{"compound": "Al3Co2Pd", "space_group": "P4/mmm, #123", "system": "(110) slab, 4.0 Å film", "method": "SevenNet-l3i5 (machine-learned potential)", "surface energy γ [J m-2]": 1.7}
{"compound": "ordered Sr0.8Ca0.2S", "space_group": "I4/mmm, #139", "system": "(100) slab, 6.3 Å film", "method": "BLYP", "remark": "doubtful: it includes the strain energy of another functional's geometry", "surface energy γ [J m-2]": 0.8}